Calculated properties

Compound; Space group; Case; Functional; Remark; Slope of the formation energy with tensile biaxial strain in the (001) plane (charge +1, Fermi level at the valence band top) [meV/%]; Slope of the formation energy with tensile strain under uniaxial stress along [100] (charge +1, Fermi level at the valence band top) [meV/%]
monoclinic HfO2; P21/c; Sc on Hf's site next to Ta on Hf's site, in its lowest form at each charge; DD-r2SCAN; "the supercell may bias an open shell's anisotropy; not checked against measurements"; 78; 37